First-principles data

Calculations on Mg2SSe [R-3m] (-1% biaxial strain in the (0001) plane) with LDA yield an energy relative to the unstrained structure of 1.792 meV/atom and an average of the two in-plane principal stresses (tension taken as positive) of -1.574 GPa. Calculations on SrCu [R-3m, #166] (uniaxially strained by -3% along [0001], zero transverse strain) with SevenNet-l3i5 (machine-learned potential) yield an energy relative to the unstrained structure of 2.952 meV/atom and a uniaxial normal stress (compression negative) of -1.007 GPa. With r²SCAN, we obtain for AgHg2InSe4 [I-42m] (-2% biaxial strain in the (001) plane) an energy relative to the unstrained structure of 2.708 meV/atom and an average of the two in-plane principal stresses (tension taken as positive) of -0.754 GPa. With PET-OMat-S (machine-learned potential), we obtain for tetragonal PbTiO3 ([100], [001] shear strain component = +1.2%) (remark: doubtful: it relaxed to a cell whose proportions differ from the given one's by over 8%) an energy relative to the unstrained structure of 0.220 meV/atom and a shear stress τ of 0.416 GPa. With PET-OMAD-S (machine-learned potential), we obtain for Al2CO [I-42d] (-1% uniaxial strain along [100]) an energy relative to the unstrained structure of 0.230 meV/atom and a uniaxial normal stress (compression negative) of -0.729 GPa. Calculations on In2O3 [Pbcn, #60] (ε_biax = -3% in the (010) plane) with PET-OMat-S (machine-learned potential) yield an energy relative to the unstrained structure of 20.33 meV/atom and an average of the two in-plane principal stresses (tension taken as positive) of -8.747 GPa. Calculations on half-Heusler TiPtGe (uniaxially strained by +2% along [111], zero transverse strain) with rMS-RPBEl yield an energy relative to the unstrained structure of 5.995 meV/atom and a uniaxial normal stress (compression negative) of 5.675 GPa. With CHGNet 0.3.0 (machine-learned potential), we obtain for TeSe3O12 [P2] (+3% shear strain between [001] and [010]) an energy relative to the unstrained structure of 1.215 meV/atom and a shear stress τ of 1.176 GPa.